Li2Ca2Te3 (lithium calcium telluride) [R-3m]; DFT (PBE); atomic volume 28.5 Å^3/atom
LiAlSi2N4 [I-4]; DFT (r2SCAN); D_calc 3.16 g cm⁻³; energy above the convex hull of competing phases 35 meV per atom; E_coh per atom 5.57 eV per atom
PrBeAl2 [Cmcm]; DFT (r2SCAN); formation energy per atom -0.29 eV per atom
Ba2VO4 [I4/mmm]; PBE+U; maximum local magnetic moment 0.78 Bohr magnetons; saturation magnetisation μ_0M_s 0.00 T; E(lowest non-FM order) − E(FM) -49 meV per magnetic atom